Cd$_{2}$Be$_{3}$S$_{5}$ (I$\bar{4}$m2, No. 119) was studied in HSE12s, where its calculated smallest valence-to-conduction band gap at the same k-point equals 3.568 eV.